{"compound": "a free-standing (011) film of 8 cation layers cut from polar orthorhombic (Pca21) HfO2", "system": "polar axis c, with 3 NH3 taken up on each face per 37 Å² cell", "method": "r2SCAN+rVV10", "remark": "not checked against measurements; some molecules are loosely bound and turn easily; sensitive to the arrangement of H; the k-mesh can miss a band edge", "electron affinity χ of the positively poled surface, referenced to the bulk conduction band minimum [eV]": -0.32, "Eea relative to the bulk conduction-band edge (negatively polarised face) [eV]": 0.86}
{"compound": "unsupported 6-cation-layer ZrO2 (001) slab cleaved from the tetragonal P42/nmc phase", "system": "indexed on a 3.6 × 3.6 × 5.2 Å cell, with 2 NH3 taken up on each face per 26 Å² cell", "method": "r2SCAN+rVV10", "remark": "not checked against measurements; the lowest empty level may be a vacuum state; it may have no barrier to the lower form; sensitive to the arrangement of H; only metastable; the k-mesh can miss a band edge", "mean of the top- and bottom-surface EAs [eV]": 0.48, "calculated electronic band gap (counting any surface states) [eV]": 4.0}
{"compound": "a free-standing (101) film of 5 cation layers cut from tetragonal (P42/nmc) Hf0.5Zr0.5O2", "system": "indexed on a 3.6 × 3.6 × 5.2 Å cell, Hf and Zr in alternate planes, 2×1 cell, bare", "method": "one-shot HSE06 on r2SCAN+rVV10 orbitals and geometries", "remark": "not checked against measurements; the k-mesh can miss a band edge", "electron affinity (EA) based on the bulk conduction band edge, averaged over the top and bottom surfaces [eV]": 2.31}